r2SCAN+rVV10 shifted to the HSE06 gap gives Bi4 Ca1 S7 (space group Cm) a refractive index in the long-wavelength limit of 3.18, a high-frequency dielectric constant of 10.1, an index of refraction n for 589 nm light of 3.79, a double refraction at long wavelengths of 0.259, a birefringence value (Δn) at λ = 589 nm of 0.544 and a direct optical absorption onset E_onset at 1 μm⁻¹ of 1.88 eV.
r2SCAN shifted to the HSE06 gap gives PtSO4 (platinum(II) sulfate) (space group C2/c) a refractive index in the long-wavelength limit of 1.86, a high-frequency dielectric constant of 3.44, an index of refraction n for 589 nm light of 1.90, a double refraction at long wavelengths of 0.102, a birefringence value (Δn) at λ = 589 nm of 0.117 and an Abbe no. of 26.